Computed values

- gas-phase reaction IrCp(CO)(PEt3) → IrCp(CO) + PEt3: r2SCAN-D4//PBE0-D3(BJ) (remark: not checked against measurements; a ground state's spin is unsure) enthalpy of bond dissociation at 298 K 306.3 kJ/mol
- 3C-silicon carbide, (P_Si–V_C) defect complex, most favourable atomic arrangement for each defect charge: DD-r2SCAN (remark: not checked against measurements) lowest eigenvalue of the elastic dipole tensor in charge state +2, with the Fermi level at the VBM (positive for lattice expansion) -7.1 eV, P2 (principal elastic dipole components ordered P1 ≤ P2 ≤ P3, positive = expansive), q = +2, EF = E_VBM -7.1 eV, highest principal component of the elastic dipole tensor, P_max (charge state +2, Fermi level at the valence band maximum, positive for expansion of the host) 7.6 eV
- clean a-Al2O3 slab, C atom (bonded to 3 H and Al; one of 2 alike) of intact adsorbed AlMe2Cl, θ = 0.90 nm⁻²: HSE06 ΔSCF on r2SCAN+rVV10 geometries (remark: its lab check passed, but had no case like this; one small patch, and a learned potential made the glass; at best metastable, as a reacted form is lower) C 1s XPS peak position on a binding-energy scale zeroed at the adsorbate-free surface's vacuum level and calibrated with one measured line 288.90 eV
- amorphous InGaZnO4 generated with a cooling rate of 3 K/ps, O atom (bonded to 1 In, 1 Ga and 2 Zn; 3.15 Å from the defect) at an O vacancy holding one H (charge -1; as H on metal; the missing O was bonded to 1 In, 1 Ga and 2 Zn; nearest metals Zn at 1.6 Å, Zn at 1.9 Å, Ga at 2.2 Å, In at 2.6 Å and Ga at 3.0 Å): LAK on r2SCAN geometries (remark: such values missed their lab check; a learned potential made the glass; metals trap two of the electrons, and in HSE06 such forms are almost never as stable as charge +1) ¹⁷O QCC (C_Q) -1.59 MHz
- Pca21-phase HfO2 with Si on 6.25% of cation sites, the Si dopants taking adjacent cation planes normal to the polar phase's c axis in succession, free of stress, Hf30Si2O64 per cell, coherent 180° polarization switching through the tetragonal (t) phase: DFT (LDA) (remark: not checked against measurements; the tetragonal structure is distorted) ferroelectric switching barrier 23.8 meV per formula unit, energy difference between the reversed and initial states at fixed dopant positions 0.0 meV per formula unit, spontaneous polarisation along c, taken as half the switched charge 49.1 μC cm⁻²
- Si3H8 adsorbed on Si-terminated ZrSi2(021) (axes c < a < b): rev-vdW-DF2 (remark: this method missed its lab check; a pose with a barely broken bond is lower; some starts fell apart, so it may be short-lived) adsorbate binding energy (negative = attractive) -0.81 eV, ΔE_form (ref. SiH4(g) and H2(g)) -0.65 eV
- the gas-phase dissociation B(SiH3)3 → B(SiH3)2 + SiH3: r2SCAN-D4//ωB97X-D3(BJ) (remark: not checked against measurements) ΔE_diss(0 K) 3.25 eV
- initially bare Cu(111), then modified (added H: 4.6 per nm²), recoil ejection of H from the surface, kick along the outward normal to the H atom, which has 3 H-Cu bonds to the surface and is outermost, 0.66 nm² cell at 0 K: PBEsol on r2SCAN geometries (remark: the same calculation in r2SCAN missed its lab check on differences between elements' cohesive energies) energy to remove a neutral H atom to infinity without relaxation 2.78 eV